[r2SCAN+rVV10] MgZnSe2 (P-4m2, tetragonal), substitutional Sc on the Mg site (ScMg), ordered phase of the alloy: minimum Sc–Se interatomic distance in charge state +1 = 2.58 angstrom, Sc displacement from the ideal lattice site, charge state +1 = 0.01 angstrom, minimum Sc–Se interatomic distance in charge state 0 = 2.62 angstrom, Sc displacement from the ideal lattice site, charge state 0 = 0.01 angstrom